Simulation summary

r2SCAN gives GdAuAl3 [P4/mmm] a formation energy of -0.60 eV/atom.
DD-RSH-CAM with spin-orbit coupling predicts that half-Heusler IrHfSb has a calculated excess of the least direct gap over the band gap by DD-RSH-CAM of 0.00 eV.
r2SCAN gives MgCr3S4 (magnesium chromium sulfide) [C2/c] a volume of 16.9 Å³/atom.
PBE gives nickeline (NiAs) a calculated band gap of 0.00 eV. When it is measured, the band gap is 0 eV (niccolite, metallic, no gap).
r2SCAN+rVV10 gives CsCuZrTe3 (cesium copper zirconium telluride) [P21/m] a net magnetic moment of 0.00 μB/atom.
r2SCAN+rVV10 predicts that Be2As2O7 [R-3] has a net magnetic moment of 0.00 μB/atom.
r2SCAN+rVV10 predicts that CsCl-type OsSi has a formation energy of -0.36 eV/atom. Experimentally, OsSi (P213) has a formation enthalpy of -65.2 kJ/mol (298 K).
r2SCAN+D4 predicts that S3O5F6 [P1] has a volume of 14.6 Å³/atom.
PBE0 predicts that LaSbF6 [Cm] has a calculated band gap of 6.93 eV.
r2SCAN predicts that LiAgF4 (lithium silver fluoride) [C2/m] (along: 0 0 1) has an ideal tensile strength of 4.7 GPa and a tensile strain at the peak stress of 20 %.
r2SCAN predicts that TeO2 [Pca21] has a net magnetic moment of 0.00 μB/atom.
r2SCAN predicts that BiBa4AsO [I4mm] has a density of 5.64 g/cm³, an energy above competing phases of -7 meV/atom and a cohesive energy of 4.05 eV/atom.
r2SCAN predicts that AgSiBTe4 [I-4] has a volume of 28.7 Å³/atom.
r2SCAN+rVV10 predicts that ordered Na0.25Li0.75MnF5 [I41/a] has a formation energy of -2.81 eV/atom.
HSE06 gives ordered MnSe0.4S0.6 [C2] a calculated band gap of 3.25 eV.
optB86b-vdW predicts that Rb2PdS3 (rubidium palladium sulfide) [C2/c] has a density of 3.76 g/cm³ and an energy above competing phases of 13 meV/atom.
r2SCAN+rVV10 predicts that KMoBr4 [Cmcm] has a formation energy of -1.07 eV/atom.
PBEsol+DMFT at 600 K predicts that NaNi2O4 [P21/m] has a magnetic ions' share of the states at the poorer edge of the gap by DMFT, taken as 0 if there is no gap or a wide band sets it of 17 %.
PBE gives CrPdAs (chromium palladium arsenide) [P4/nmm] a volume of 15.8 Å³/atom.
r2SCAN predicts that LuOCl [R-3m] has a net magnetic moment of 0.00 μB/atom.
HSE06 predicts that Rb2AgP (rubidium silver phosphide) [Cmcm] has a formation energy of -0.34 eV/atom.
PBE predicts that FeF3 (iron fluoride) [Fd-3m] has a net magnetic moment of 0.00 μB/atom.
r2SCAN+rVV10 gives Cu2TiS2 [P-3m1] a calculated band gap of 0.25 eV.
PBE gives NaBrO4 [Cmcm] a formation energy of -0.29 eV/atom.
r2SCAN+U gives Al3CrO6 (aluminum chromium oxide) [P-1] a lead of parallel spins over the best other order of -23.6 meV per magnetic atom.
HSE06 gives cubic HfO2 a calculated least direct gap of 5.41 eV. In the lab, HfO2 (phase not stated) shows a smallest direct gap of 5.9 eV.
r2SCAN+rVV10 gives Rb3AgSnO5 (rubidium silver tin oxide) [P-1] a bulk modulus of 37 GPa.
HSE06 gives MnSiF6 [R-3] a net magnetic moment of 0.00 μB/atom.
PBE gives NaBaInP2 (sodium barium indium phosphide) [P21/c] a formation energy of -0.70 eV/atom.
HSEsol predicts that GaBeBS4 [P222] has an energy above competing phases of 63 meV/atom.
r2SCAN gives Ba2La2Th2O9 (barium lanthanum thorium oxide) [C2/m] a formation energy of -3.56 eV/atom.
PBE gives Y3Pt7Al2 intermetallic [R-3m] a calculated band gap of 0.00 eV.